Calculated properties

LiCd2InS4 [I-42m, #121], neutral Va_S defect, S-rich by HSE06 hybrid DFT -> defect formation energy 2.8 eV
HoCrO3 [Pnma], neutral O vacancy, O-rich by r²SCANh -> defect formation energy 5.8 eV